With r²SCAN, we obtain for Hf4AlC3 (hafnium aluminum carbide) in P63/mmc, No. 194 (+1% biaxial strain in the (11-20) plane, other dimensions held) a DOS within ~0.4 eV of EF of 0.211 states/eV per atom, a strain energy of 3.926 meV/atom and a half-trace of the in-plane stress tensor (compression negative) of 4.247 GPa.